Calculated properties

Within r2SCAN+rVV10, the reaction ZnEt2 → ZnEt* + Et* (ZnEt2 = diethylzinc) on bare TiN(100) (1.16 nm² cell) is found to have a q_Bader of the reacting Ti atom at the transition state of 1.82 e, a q_Bader of the reacting N atom at the transition state of -1.83 e, a q_Bader of the reacting Zn atom at the transition state of 0.62 e and a q_Bader of the reacting C atom at the transition state of -0.37 e.